ordered Ta0.5Nb0.5N (space group Pc, #7)
functional: PET-MAD-S 1.6 (machine-learned potential)
compression modulus: 275 GPa

3R-ScAgO2
functional: PBEsol+U
compression modulus: 138 GPa

Y2Al3Si2 (space group C2/m)
functional: PET-OMat-S (machine-learned potential)
compression modulus: 82 GPa

IrPt5Cu4 (space group P4/mmm)
functional: PET-OMat-S (machine-learned potential)
compression modulus: 199 GPa

AgCu7 (space group Fm-3m, #225), on the lattice of Pd7Ag
functional: DFT-PBEsol
compression modulus: 45 GPa

YSbO4 (space group I41/amd)
functional: DFT-PBEsol
compression modulus: 131 GPa

MoRb4S4 (space group P-43m, #215)
functional: DFT-PBEsol
compression modulus: 17 GPa

NiRh5 (space group Cmmm, #65), on the lattice of Rh5Pt
functional: DFT-PBEsol
compression modulus: 212 GPa